Calculated properties

We ran MACE-MPA-0 (machine-learned potential) on PbGeSeO6 (P312) and found that its arithmetic mean of the Voigt and Reuss shear moduli is 47.60 GPa, its aggregate Young's modulus Y (VRH) is 123.6 GPa, its single-crystal elastic constant C11 is 228.3 GPa, its single-crystal elastic constant C12 is 99.71 GPa, its single-crystal elastic constant C13 is 51.14 GPa and its single-crystal elastic constant C33 is 123.0 GPa.
When NiSiS (Pca21) (on the lattice of PtSiS) is calculated with HSE06 (remark: doubtful), the electron band mass is 0.23 m_e.
We ran LDA on FeRu6Sb (P4/mmm) and found that its theoretical E_g is 0.00 eV.
When Sr4Al5Zn (Amm2) is calculated with SevenNet-0 (machine-learned potential) (remark: doubtful: it relaxed to a cell whose proportions differ from the given one's by over 8%), the arithmetic mean of the Voigt and Reuss shear moduli is 11.32 GPa, the aggregate Young's modulus Y (VRH) is 30.38 GPa, the Voigt-Reuss-Hill Poisson ratio ν_VRH is 0.343, the aggregate compressional wave velocity V_P is 3.964 km/s, the polycrystalline transverse sound velocity is 1.940 km/s and the θ_D from the mean sound velocity is 207.8 K.